When the reaction N2H4* → 2 NH2* on Rh(211) precovered with 1.7 (MeCp) per nm² (1.78 nm² cell) is calculated with harmonic transition-state theory on RPBE//rev-vdW-DF2 (remark: the layer has a lower arrangement that the search missed; any barrier to entering the layer is left out), the log10 of the reaction probability per collision from the gas (300 °C, if the layer doesn't block it) is -2.5. We ran harmonic transition-state theory on RPBE//rev-vdW-DF2 on the reaction Co(EtCp)2* → Co(EtCp)* + (EtCp)* on Si-terminated CoSi2(111) precovered with 5.4 Cl per nm² (1.49 nm² cell) (remark: the saddle has no imaginary mode on a rigid slab; any barrier to entering the layer is left out; DFT didn't follow the whole path; the saddle is mainly another motion than the bond's breaking; may be too fast, as any rise to the separated fragments isn't counted) and found that its log10 of the reaction probability per collision from the gas (300 °C, if the layer doesn't block it) is -26.0.